First-principles data

r2SCAN+rVV10 predicts that the short-circuited Mo(110)/Pca2_1-ZrO2(001)/Mo(110) heterostructure (8 cation planes thick, bcc Mo strained to fit the film, abrupt single-domain model, polarization counted from cubic fluorite, with 1/2 O added and 1/2 H added for each outermost cation at its top interface) (remark: not checked against measurements) has an average electron barrier of the two contacts, poled up minus poled down of 0.06 eV, an energy difference between polarization states (up minus down) of -0.13 J m⁻² and a top-electrode bias that makes the up and down polarization states degenerate, to first order of 0.12 V.

PBEsol on r2SCAN geometries gives the recoil ejection of HfF from the surface of amorphous HfO2 with 6.7 OH per nm², then modified (OH replaced by F: 6.7 per nm²) (kick along the outward normal to the group HfF as a whole with ligands that it shared with its neighbours, which has 4 Hf-O, 2 Hf-F and 1 F-Hf bonds to the surface and whose Hf lies 3.49 Å below the highest atom, 1.19 nm² cell at 0 K) (remark: not checked against measurements; a learned potential made the glass) an unrelaxed removal energy of neutral HfF (all atoms fixed) of 21.36 eV.

RPBE predicts that Ag segregated at the Σ9 (114)[1-10] symmetric tilt grain boundary in fcc Rh (1.23 nm² per solute atom) (remark: only its sign in r2SCAN was checked against measurements; the fracture surfaces are metastable) has a Rice-Wang change in cleavage work per impurity atom (negative when embrittling), impurity left in place on cleavage of 0.03 eV.

r2SCAN with semicore states predicts that an O atom (bonded to 1 Ga and 3 Zn at 1.88 to 2.08 Å) (the higher in coupling of 2 such) in amorphous Ga-Zn oxide (Ga:Zn = 1:5) (defect-free, quenched sample 5) (remark: such values missed their lab check; a learned potential made the glass) has a ¹⁷O quadrupole coupling C_Q (eQV_zz/h) of 2.28 MHz.

optB88-vdW//rev-vdW-DF2 gives MoO2Cl2* → MoOCl2* + O* on tetragonal MoSi2(112), Si-terminated, 4.0 N(CH3)2 nm⁻² precoverage (slab cell with a surface area of 1.24 nm²) (remark: the same calculation in rev-vdW-DF2 missed its lab check on clean surfaces' barriers; the surface itself rearranges; any barrier to entering the layer is left out) an ETS relative to the gas-phase reactant of -2.54 eV.

ωB97X-D3(BJ) gives the reactant complex of the gas-phase abstraction Cu(P(CH3)3)(acac) + Cl → Cu(CH3C(O)CHC(CH2)O)(P(CH3)3) + HCl (doublet; acac: acetylacetonate) a relative entropy at 298 K and 1 bar (vs. separated reactants) of -130.0 J/(mol K), a copper–chlorine interatomic distance for the additional bond joining the reactants of 2.23 Å, a Mayer bond order of the extra copper–chlorine bond connecting the two reactant fragments of 0.79, a q_Hirshfeld (first reactant fragment) of 0.42 e and a net unpaired spin population on the atoms from the first reactant of 0.87.

r2SCAN+rVV10 gives Ge(100)-(2×1) passivated with one H per dimer atom (two per dimer) at an adsorbed HCl coverage of 1.6 per nm² (1.28 nm² slab cell) (remark: a rebuilt layer, which a real surface needn't reach; this method missed its lab check on level shifts) a vacuum-level shift ΔE_vac from the unmodified surface, with the slab-interior potential as reference of 0.57 eV.

HSE06 on r2SCAN+rVV10 geometries predicts that Ca/Si co-substituted AlN in the layered hexagonal phase, kept flat, with cation-site fractions of 16.7% and 16.7%, respectively (epitaxially strained to the (0001) plane of the wurtzite phase at +1% biaxial strain, single Al32Ca8Si8N48 SQS) (remark: this method missed its lab check) has a calculated VBM–CBM gap (counting any defect levels) of 3.70 eV.

r2SCAN+rVV10//rev-vdW-DF2 predicts that Al(N(CH3)2)3 adsorbed on Al-terminated RuAl(100) precovered with 1.9 (EtCp) per nm² (1.61 nm² cell) (remark: the layer has a lower arrangement that the search missed; the search may have missed a lower arrangement of the layer; a rough estimate, and no saddle) has an energy required to push the molecule through the adsorbed layer, relative to the gas of 0.66 eV.

r2SCAN predicts that the Rh-decorated bcc Mo Σ3(110) twist GB (0.84 nm² per solute atom) (remark: not checked against measurements) has a surface segregation energy from a substitutional site in bulk Mo, solute left at its as-cleaved site (negative if bound) of -0.93 eV.

ωB97M-V/SMD//B3LYP-D4 predicts that the second transition state in the aqueous oxidation of the Ge-Ge bond of Ge(GeH3)(OH)F-GeH3 (a cluster model of germanium) by H2O2 (3 further explicit waters, etchant at 1 mol/L, multistep oxidation; at this point: Ge-O forms, Ge-Ge breaks and O-O breaks) has a Wiberg index of the scissile Ge–Ge bond to the leaving group of 0.71, a partial charge on the central Ge from IAO population analysis of 1.03 e and an intrinsic atomic orbital (IAO) charge of the departing germanium of 0.31 e.

r2SCAN+rVV10 gives the etch step (*Ge)GeCl3 + Cl2(g) → *GeCl + GeCl4(g) (Cl2 breaking the last Ge-Ge back bond; once the site has reacted with 2 Cl2) on Si0.5Ge0.5(100)-(2×1), with one Cl on each dimer atom (at the Ge that starts bonded to Cl at 2.17, Cl at 2.17, Cl at 2.19 and Ge at 2.57 Å, whose 2.57 Å bond breaks, 1.22 nm² cell) (remark: not checked against measurements; includes the strain of a crowded layer; may include the relief of strain in an etched pit; one random arrangement of the alloy) an E_rxn (non-interacting products minus non-interacting reactants) of -3.10 eV.

RPBE//rev-vdW-DF2 predicts that I transfer from adsorbed SiI2N(CH3)2 to the Si/Ti-terminated C54-TiSi2(131) surface (unit cell with a < b < c) to give SiIN(CH3)2* and I* (remark: an adsorbate has partly split; no saddle was found on the path) has an E_max(proposed path) − E(adsorbed reactant) of 0.00 eV.

r2SCAN+rVV10 predicts that a single Au adatom on bare GaAs(110) has an adatom–As bond length (shortest) at the lowest-barrier diffusion transition state of 2.64 Å, a perpendicular height at the transition state for the most favourable hop, referenced to the clean surface's highest atom of 0.47 Å, a Bader charge at the transition state for the most favourable hop of -0.33 e and a magnitude of the adatom's Hirshfeld magnetic moment (spin only) at the easiest hop's transition state of 0.24 μB.

HSE06 gives a Si dangling bond (backed by two O and one Si) near the interface of SiO2 on Si0.75Ge0.25(110) strained to Si (1.4 Å into the amorphous SiO2 from interface 1, total charge 0, reaction: Si-H + NH3 → Si-NH2 + H2) (remark: one path at one site in one model; an end point may not be fully relaxed; not checked against measurements) a final-state energy relative to the isolated neutral passivated site and gas-phase NH3 of 0.48 eV.

r2SCAN with half a core hole predicts that an O atom (of a hydroxyl; neighbours Ga at 1.98 Å (which has 5 O), In at 2.32 Å (5 O), In at 2.34 Å (5 O); H at 0.986 Å; 0.99 Å from the defect) at interstitial H (charge +1; as a hydroxyl; nearest metals Ga at 2.4 Å, In at 2.7 Å, In at 2.8 Å, Ga at 2.9 Å and Zn at 3.0 Å) in amorphous mixed oxide of indium, gallium and zinc in the atomic proportions 2:1:1 (broadened by 1 eV, energy scale aligned to the experimental peak of ZnO) (remark: such values missed their lab check; a learned potential made the glass) has an O K-edge onset energy (σ = 0.25 Mb) of 533.46 eV, an E_centroid (O K-edge XAS, 528–548 eV) of 540.23 eV, a X-ray absorption peak energy Ep (O K edge, 1st of 4 peaks) of 534.6 eV, an absorption peak position E_peak at the O K edge (peak 2 of 4) of 537.6 eV, a position of the 3rd of 4 oxygen K-edge X-ray absorption peaks of 540.4 eV and an energy position of peak 4 of 4 in the O K-edge X-ray absorption near-edge structure of 546.2 eV.